Computed values

We ran ωB97M-V/SMD//B3LYP-D4 on Si-H oxidation in SiF3-H by H2O2 with F⁻ in water (+3 explicit H2O, [preassociated etchant] = 1 M, stepwise oxidation) (remark: this method missed its lab check) and found that its ΔG‡(TS4) vs. separated reactants, Si-F forms, H transfer, 25 °C is 17.4 kJ/mol, its Gibbs free energy of the fourth intermediate (adduct) relative to the separated reactants at 25 °C is 9.8 kJ/mol, its Gibbs energy of the fifth transition state relative to the separated reactants (H-O forms, Si-H breaks and O-O breaks, 25 °C) is 38.3 kJ/mol and its Gibbs free energy of the product complex relative to the separated reactants at 25 °C is -486.0 kJ/mol.
When the aqueous-phase attack of the H2F3⁻ ion that cleaves the Si–N bond of Si(NH2)2(OH)-N(SiH3)2 (a cluster representing silicon nitride) (3 additional explicit water molecules, 1 M etchant, associative mechanism) is calculated with r2SCAN-D4/SMD//B3LYP-D4 (remark: this method missed its lab check; in ωB97M-V/SMD it lies below a neighboring minimum, so is no barrier from that side), the ΔG_TS4 relative to the sum of the isolated reactants (H transfer, T = 25 °C) is -24.9 kJ/mol and the Gibbs energy of the hydrogen-transfer transition state TS5 referenced to infinitely separated reactants at 25 °C is -22.5 kJ/mol.